{"formula": "Li2PdGa", "sg": "No. 216", "xc": "r2SCAN meta-GGA", "average frequency weighted by the Li partial VDOS [cm⁻¹]": 347, "average frequency weighted by the Pd partial VDOS [cm⁻¹]": 105, "average frequency weighted by the Ga partial VDOS [cm⁻¹]": 135}
{"formula": "MgB7", "sg": "No. 74", "xc": "r2SCAN meta-GGA", "average frequency weighted by the Mg partial VDOS [cm⁻¹]": 263, "average frequency weighted by the B partial VDOS [cm⁻¹]": 697}
{"formula": "SrRuN3", "sg": "P2/m", "xc": "r2SCAN meta-GGA", "average frequency weighted by the Sr partial VDOS [cm⁻¹]": 125, "average frequency weighted by the Ru partial VDOS [cm⁻¹]": 195, "average frequency weighted by the N partial VDOS [cm⁻¹]": 541}
{"formula": "Co21Ge2B6", "sg": "No. 225", "xc": "r2SCAN meta-GGA", "average frequency weighted by the Co partial VDOS [cm⁻¹]": 220, "average frequency weighted by the Ge partial VDOS [cm⁻¹]": 156, "average frequency weighted by the B partial VDOS [cm⁻¹]": 518}
{"formula": "SrTm2O4", "sg": "Pnma", "xc": "r2SCAN meta-GGA", "average frequency weighted by the Sr partial VDOS [cm⁻¹]": 146, "average frequency weighted by the Tm partial VDOS [cm⁻¹]": 144, "average frequency weighted by the O partial VDOS [cm⁻¹]": 392}
{"formula": "Ag2CdSnTe4", "sg": "No. 121", "xc": "r2SCAN+rVV10", "first moment of the normalized phonon density of states [cm⁻¹]": 100, "Debye characteristic temperature from the first moment of the phonon spectrum [K]": 193, "width of the largest phonon bandgap [cm⁻¹]": 24, "energy of zero-point lattice vibrations [meV per atom]": 18.7, "constant-volume specific heat capacity at 298 K [J g⁻¹ K⁻¹]": 0.203}
{"formula": "usovite-type Ba2CaCuCr2F14", "xc": "r2SCAN+U", "average frequency weighted by the Ba partial VDOS [cm⁻¹]": 94, "average frequency weighted by the Ca partial VDOS [cm⁻¹]": 226, "average frequency weighted by the Cu partial VDOS [cm⁻¹]": 212, "average frequency weighted by the Cr partial VDOS [cm⁻¹]": 346, "average frequency weighted by the F partial VDOS [cm⁻¹]": 293}
{"formula": "α-La2W2O9", "xc": "r2SCAN meta-GGA", "average frequency weighted by the La partial VDOS [cm⁻¹]": 123, "average frequency weighted by the W partial VDOS [cm⁻¹]": 201, "average frequency weighted by the O partial VDOS [cm⁻¹]": 444}
{"formula": "Na2S4O6·2H2O", "sg": "C2", "xc": "r2SCAN meta-GGA", "average frequency weighted by the Na partial VDOS [cm⁻¹]": 184, "average frequency weighted by the H partial VDOS [cm⁻¹]": 1675, "average frequency weighted by the S partial VDOS [cm⁻¹]": 444, "average frequency weighted by the O partial VDOS [cm⁻¹]": 448}
{"formula": "UCo2P2", "sg": "No. 129", "xc": "r2SCAN meta-GGA", "average frequency weighted by the U partial VDOS [cm⁻¹]": 104, "average frequency weighted by the Co partial VDOS [cm⁻¹]": 221, "average frequency weighted by the P partial VDOS [cm⁻¹]": 313}
{"formula": "Yb2RuH6", "sg": "Fm-3m", "xc": "r2SCAN meta-GGA", "first moment of the normalized phonon density of states [cm⁻¹]": 735, "Debye characteristic temperature from the first moment of the phonon spectrum [K]": 1411, "width of the largest phonon bandgap [cm⁻¹]": 626, "energy of zero-point lattice vibrations [meV per atom]": 136.8, "constant-volume specific heat capacity at 298 K [J g⁻¹ K⁻¹]": 0.247}
{"formula": "Tl2BeF4", "sg": "No. 62", "xc": "r2SCAN meta-GGA", "average frequency weighted by the Tl partial VDOS [cm⁻¹]": 45, "average frequency weighted by the Be partial VDOS [cm⁻¹]": 702, "average frequency weighted by the F partial VDOS [cm⁻¹]": 243}
{"formula": "BaB2C2", "sg": "I4/mcm", "xc": "r2SCAN meta-GGA", "first moment of the normalized phonon density of states [cm⁻¹]": 568, "Debye characteristic temperature from the first moment of the phonon spectrum [K]": 1089, "width of the largest phonon bandgap [cm⁻¹]": 18, "energy of zero-point lattice vibrations [meV per atom]": 105.6, "constant-volume specific heat capacity at 298 K [J g⁻¹ K⁻¹]": 0.390}
{"formula": "ZrCuGeAs", "sg": "No. 129", "xc": "r2SCAN meta-GGA", "average frequency weighted by the Zr partial VDOS [cm⁻¹]": 172, "average frequency weighted by the Cu partial VDOS [cm⁻¹]": 134, "average frequency weighted by the Ge partial VDOS [cm⁻¹]": 174, "average frequency weighted by the As partial VDOS [cm⁻¹]": 181}
{"formula": "Hf3Ni3As4", "sg": "I-43d", "xc": "r2SCAN meta-GGA", "average frequency weighted by the Hf partial VDOS [cm⁻¹]": 107, "average frequency weighted by the Ni partial VDOS [cm⁻¹]": 220, "average frequency weighted by the As partial VDOS [cm⁻¹]": 187}
{"formula": "Ba2ZnSbO6", "sg": "No. 166", "xc": "r2SCAN meta-GGA", "average frequency weighted by the Ba partial VDOS [cm⁻¹]": 90, "average frequency weighted by the Zn partial VDOS [cm⁻¹]": 201, "average frequency weighted by the Sb partial VDOS [cm⁻¹]": 227, "average frequency weighted by the O partial VDOS [cm⁻¹]": 364}